First-principles data

rev-vdW-DF2 predicts that the reaction MoCpN(CO)* → MoN(CO)* + (Cp)* on Mo(110) (remark: this method missed its lab check; only an estimate, as no saddle converged) has an activation barrier from the adsorbed reactant of 1.45 eV.

RPBE//rev-vdW-DF2 gives the surface reaction HF(ads) → F(ads) + H(ads) on Rh(111) an activation barrier from the adsorbed reactant of 0.82 eV and an energy of the transition state relative to the gas-phase reactant of 0.77 eV.

optB88-vdW//rev-vdW-DF2 gives the reaction Al(CH3CH(CH2)CH3)2(CH3CH(CH3)O)* → Al(CH3CH(CH2)CH3)2* + CH3CH(CH3)O* on Al-terminated γ-TiAl(110) (remark: the same calculation in rev-vdW-DF2 missed its lab check) an activation barrier from the adsorbed reactant of 0.82 eV and an energy of the transition state relative to the gas-phase reactant of -1.34 eV.

optB88-vdW//rev-vdW-DF2 predicts that *SiN(C(CH3)(NCH3))(CH3) dissociation to *Me-amd + *Si on Ni(111) (Me-amd: N,N'-dimethylacetamidinate) (remark: the same calculation in rev-vdW-DF2 missed its lab check) has an activation barrier from the adsorbed reactant of 0.32 eV.

optB88-vdW//rev-vdW-DF2 predicts that the surface reaction Cp(ads) → CHCHCHCHCH(ads) on Ru(10-11) (remark: the same calculation in rev-vdW-DF2 missed its lab check) has an activation barrier from the adsorbed reactant of 0.60 eV.

rev-vdW-DF2 gives the reaction SiH2I* → SiHI* + H* on Si-terminated TiSi(210) (axes b < c < a) (remark: this method missed its lab check) an activation barrier from the adsorbed reactant of 0.41 eV.

RPBE//rev-vdW-DF2 gives the reaction Si2H6* → SiH3SiH2* + H* on Si-terminated C49-TiSi2(021) (axes a < c < b) (remark: the reactant is unbound in this method, so this means little) an activation barrier from the adsorbed reactant of 0.13 eV.

RPBE//rev-vdW-DF2 predicts that the decomposition CH3CH* → CH3C* + H* over Si-terminated IrSi(011), indexed with b < a < c has an activation barrier from the adsorbed reactant of 1.22 eV.

RPBE//rev-vdW-DF2 predicts that SiCl2I* → SiCl2* + I* on Ru/Si-terminated RuSi(110) with the CsCl structure (remark: the saddle has no imaginary mode on a rigid slab) has an activation barrier from the adsorbed reactant of 0.36 eV.

optB88-vdW//rev-vdW-DF2 predicts that the reaction H2O* → OH* + H* on Si-terminated CoSi2(111) precovered with 5.4 SiCl per nm² (1.12 nm² cell) (remark: the same calculation in rev-vdW-DF2 missed its lab check on clean surfaces' barriers) has an activation barrier from the adsorbed reactant of 0.43 eV, a reverse activation barrier from the separately adsorbed products of 0.92 eV and an energy of the transition state less that on the clean surface, both relative to the gas of -0.12 eV.

rev-vdW-DF2 gives the reaction Al(N(CH3)2)2(Me-amd)* → Al(N(CH3)2)2* + Me-amd* on Al-terminated θ-CuAl2(001) (Me-amd: N,N'-dimethylacetamidinate) (remark: this method missed its lab check) an activation barrier from the adsorbed reactant of 0.72 eV and an energy of the transition state relative to the gas-phase reactant of -1.85 eV.

r²SCAN+rVV10//rev-vdW-DF2 predicts that the surface reaction SiOC(CF3)(CHC(CF3)(O))(ads) → hfac(ads) + Si(ads) on Cu(111) (hfac: hexafluoroacetylacetonate) (remark: the same calculation in rev-vdW-DF2 missed its lab check; only an estimate, as no saddle converged) has an activation barrier from the adsorbed reactant of 0.69 eV.